Calculated properties

a free-standing (001) film of 6 cation layers cut from polar orthorhombic (Pca21) ZrO2, polar axis c, 1×2 cell, with 1 × (F⁻ added on the positive face and O replaced by F on the negative face) per 53 Å² cell; one-shot HSE06 on r²SCAN+rVV10 orbitals and geometries (remark: not checked against measurements; includes the effect of the field from its faces' net charge; rough, as the bare film leaves this phase); formation energy per surface charge pair from the bare film and HF, with H2O as byproduct (negative values are favorable): -0.348 eV
a free-standing (011) film of 8 cation layers cut from polar orthorhombic (Pca21) HfO2, polar axis c, with 2 × (OH⁻ added on the positive face and H⁺ added on the negative face) per 37 Å² cell; LDA on r²SCAN+rVV10 geometries (remark: not checked against measurements; includes the effect of the field from its faces' net charge; the bare film is only metastable; it may have no barrier to the lower form; only metastable); reaction energy relative to the bare film per pair of charges added to the surfaces, with uptake of H2O (negative if favorable): -2.128 eV
slab model of the tetragonal Hf0.5Zr0.5O2 (110) surface (P42/nmc, free-standing, 6 cation layers), 3 H2O adsorbed on each side of the slab per 26 Å² cell, Hf and Zr on alternating planes, indexed to a 3.6 × 3.6 × 5.2 Å bulk cell; one-shot HSE06 on r²SCAN+rVV10 orbitals and geometries (remark: the same calculation in r2SCAN+rVV10 missed its lab check; the bare film is only metastable); mean H2O uptake energy per molecule, relative to the adsorbate-free film (negative if downhill): -1.195 eV